mBEEF predicts that the (100) surface of V4Ru4Ni5 in I4/m (13.8 Å film) has a vacuum work function of 4.27 eV. optB88-vdW gives the (1 0 1) surface plane of WMo6 intermetallic in #139 (slab thickness = 9.3 Å) a calculated band gap of 0.00 eV. DFT-PBEsol gives a neutral zinc-site vacancy (next to 4 Nb and 8 Zn) in ZrNbZn6 intermetallic in #123 (32-site supercell, all Δμ = 0 relative to the elemental phases) a ΔE_f of 2.45 eV. CAM-B3LYP gives a sulfur substitutional on oxygen (6-fold site) in barium magnesium oxide (BaMgO2) in #129 (sublattice concentration 1/16) a calculated largest energy gap near the Fermi level of 7.093 eV and a calculated ε(lowest unoccupied) − ε(highest occupied) of 7.093 eV. mBEEF predicts that Br substituting for Se (4-fold site) in Bi2Se3O10 in C2/c (1 in 6) has a total magnetization of the cell of 1 μ_B and a maximum local spin moment of 0.096 μ_B. TM gives BaIrGaO6 in P312 (remark: doubtful: it includes the strain energy of another functional's geometry) an enthalpy of formation of -1.48 eV/atom. DFT (r2SCAN) gives YSc2CuAl3Ge2 in Amm2 a mean atomic volume of 18.0 Å^3/atom. DFT (r2SCAN) gives Hg substituting for Au (site 1 of 2) in La2Au3Ag in Fmmm (1 in 18) a unit cell dimension a of 7.425 Å, a cell parameter along the b axis of 9.526 Å, a cell parameter along the c axis of 16.56 Å, an average distance from the dopant site to its 3 nearest neighbors of 2.767 Å and a lattice volume change on a per-atom basis of 0.230 %. DFT (r2SCAN) predicts that Co5Pd3 intermetallic in #160 has an enthalpy of formation of 0.06 eV/atom. DFT-PBEsol gives a neutral Fe vacancy in Sr3Ag2Fe2O5S2 in I4/mmm (28-atom cell, from the pure elements) (remark: not the ground state) a ΔE_f of 2.17 eV. DFT-PBEsol predicts that the (11-20) surface plane of barium molybdenum fluoride (BaMoF6) in #166 (slab thickness = 3.7 Å) has an electron affinity of 4.64 eV. r2SCAN+D3(BJ)-ATM predicts that Al2Ga4P5As in #1 has an enthalpy of formation of -0.57 eV/atom. rVV10 predicts that W substituting for Se (site 1 of 2) in gamma-GaSe in R3m (1 in 14) has a total magnetization of the cell of 2 μ_B and a maximum local spin moment of 1.482 μ_B. DFT (r2SCAN) gives a cobalt substitutional on copper in strontium copper oxide (SrCu2O3) in #65 (25% Co-doped) (remark: doubtful: the cells may be in different spin or electronic states, so their differences needn't come from the stated change) a unit cell dimension a of 3.936 Å, a cell parameter along the b axis of 11.58 Å and an average distance from the dopant site to its 4 nearest neighbors of 1.919 Å. HSEsol gives Sc4AsTe3 in I4/mmm a DOS near E_F (about ±0.2 eV) of 0.392 states/eV per atom. SevenNet-l3i5 (machine-learned potential) gives neutral nickel on the rhodium site in Ba2RhNi intermetallic in #160 (28-site supercell, all Δμ = 0 relative to the elemental phases) a ΔE_f of 0.64 eV. DFT-PBEsol predicts that barium hafnium niobium oxide (Ba2HfNbO6) in #225 has an enthalpy of formation of -3.24 eV/atom. DFT (r2SCAN) gives a carbon substitutional on phosphorus in Y6SbP2Se3 in #2 (sublattice concentration 1/6) a unit cell dimension a of 4.073 Å, a cell parameter along the b axis of 8.256 Å, a cell parameter along the c axis of 9.170 Å, an average distance from the dopant site to its 6 nearest neighbors of 2.565 Å and a lattice volume change on a per-atom basis of -1.159 %. DFT (r2SCAN) gives Zn4P2SbAs5 in #8 a ρ of 5.051 g/cm3, an average nearest-neighbor distance of 2.369 Å, a unit cell dimension a of 6.892 Å, a cell parameter along the b axis of 11.88 Å, a cell parameter along the c axis of 6.582 Å and a ∠(a, c) of the conventional cell of 90.47 °. DFT-PBEsol predicts that a cadmium substitutional on indium (8-fold site) in La3YIn4 intermetallic in #123 (sublattice concentration 1/16) has a substitution energy of 0.39 eV. DFT-PBEsol predicts that a (100)-cut slab of Mn2Pt5Zn intermetallic (t_film ≈ 8 Å, surface ∥ parent {110}_cubic, outermost Mn → V) has a net spin moment of 0.75 μB/atom. DFT (r2SCAN) gives a Ni7As2Te(1 0 0) slab in #139 (slab thickness = 3.8 Å) a surface energy σ of 1.21 J/m². hybrid DFT (HSE06) predicts that a neutral zirconium-site vacancy in zirconium chromium germanide (ZrCrGe) in #157 (27-atom supercell) has a DOS near E_F (about ±0.4 eV) of 0.438 states/eV per atom, a spin polarization near the Fermi level of -28.46 %, a total magnetization of the cell of 24.33 μ_B and a maximum local spin moment of 3.395 μ_B. r2SCAN+rVV10 gives a manganese substitutional on silicon in 1T-SiTe2 (sublattice concentration 1/9) (remark: doubtful) a DOS near E_F (about ±0.4 eV) of 0.328 states/eV per atom and a total magnetization of the cell of 2.649 μ_B. DFT (r2SCAN) predicts that a neutral indium-site vacancy in Au2InGa2 intermetallic in #194 (30-atom supercell) has an average displacement of first-nearest-neighbor atoms away from the defect site of -0.023 Å and a maximum host-atom displacement Δr_max of 0.072 Å. PET-MAD-S 1.6 (machine-learned potential) predicts that Pd5Ag4 intermetallic in #139 has a C44 of 58.40 GPa, a ν_VRH of 0.350, a v_L (polycrystal) of 4.023 km/s, a transverse wave speed c_T in a polycrystalline solid of 1.930 km/s and a Debye characteristic temperature from elastic data of 256.6 K. rVV10 predicts that Sn substituting for Sb in PoSbI in C2/m (1 in 12) has a calculated ε(lowest unoccupied) − ε(highest occupied) of 0.000 eV. PET-OMat-S (machine-learned potential) gives Sc5AsTe5 in #12 an enthalpy of formation of -1.24 eV/atom. DFT (r2SCAN) gives the (1 1 0) surface plane of WCr8 intermetallic in #139 (slab thickness = 12.1 Å) a DOS near E_F (about ±0.2 eV) of 0.836 states/eV per atom. Experiment gives bulk RuSb (Pnma) a band gap of 0 eV (a metal, no gap). hybrid DFT (HSE06) predicts that the (0 1 0) surface plane of ruthenium antimonide (RuSb) in #62 (slab thickness = 3.8 Å) has a calculated band gap of 0.00 eV. DFT-PBEsol predicts that the (110) surface of PtAgCu2 in P4/mmm (5.9 Å film) has a surface energy σ of 1.77 J/m². hybrid DFT (HSE06) predicts that a neutral xenon interstitial in strontium lanthanum copper arsenide (SrLaCu2As2) in #164 (24-site supercell, all Δμ = 0 relative to the elemental phases) (remark: doubtful: it includes the strain energy of another functional's geometry) has a ΔE_f of 6.90 eV.